Calculated properties

r2SCAN predicts that alpha-Ti has a density of states within about 0.4 eV of the Fermi level of 1.159 states/eV per atom. PBEsol predicts that a neutral C-on-N antisite in TiNbCN (R3m) (cell size N_atoms = 28) has a density of states within about 0.4 eV of the Fermi level of 0.335 states/eV per atom.